Compound & Space group & System & Method & Remark & Result \\
\hline
AlN & - & nitrogen vacancy, charge -2, spin 1/2, about Cs symmetry, nucleus: N with 4 Al at 1.87 to 2.02 Å, 2.02 Å from the atom with the most spin, mean of 2 alike & PBEsol on HSE06 geometries & the sign means little, as η is near 1 & quadrupole coupling eQVzz/h of ¹⁴N -0.41 MHz \\
beta-Si3N4 & P63/m & Au on Si's site, charge 0, spin 1/2, about C1 symmetry, nucleus: N with 2 Si at 1.73 to 1.74 Å and 1 Au at 2.05 Å, 3.05 Å from the atom with the most spin & PBEsol on HSE06 geometries & the ground state is unsure; the sign means little, as η is near 1 & quadrupole coupling eQVzz/h of ¹⁴N 4.18 MHz \\
orthorhombic Si₂N₂O & Cmc2₁ & oxygen divacancy, charge +1, spin 1/2, about Cs symmetry, nucleus: N with 3 Si at 1.70 to 1.75 Å, 1.7 Å from the atom with the most spin, mean of 2 alike & r²SCAN on HSE06 geometries & this charge is never the stable one & quadrupole coupling eQVzz/h of ¹⁴N -2.11 MHz; net spin on the atom (in its Voronoi cell) 0.056 electrons \\
GaN & - & complex formed by iron on the gallium site and hydrogen at an interstitial site, charge 0, spin 2, about Cs symmetry, nucleus: N with 3 Ga at 1.92 to 1.94 Å and 1 Fe at 1.94 Å, 1.94 Å from the atom with the most spin & r²SCAN on HSE06 geometries & - & quadrupole coupling eQVzz/h of ¹⁴N -1.22 MHz; net spin on the atom (in its Voronoi cell) 0.128 electrons \\
h-BN & P63/mmc & vacancy of B next to interstitial H, at the measured lattice, charge -1, spin 1/2, about C2v symmetry, nucleus: N with 3 B at 1.43 to 1.47 Å, 2.45 Å from the atom with the most spin, mean of 2 alike & r²SCAN on HSE06 geometries & - & quadrupole coupling eQVzz/h of ¹⁴N 0.03 MHz; net spin on the atom (in its Voronoi cell) 0.022 electrons \\